| Formula | Symmetry | Theory | Remark | Energy per atom referenced to the P-6 atomic arrangement [meV per atom] |
|---|---|---|---|---|
| RuTi6TeSe | P-62m | HSE06 | doubtful: it includes the strain energy of another functional's geometry | 1.177 |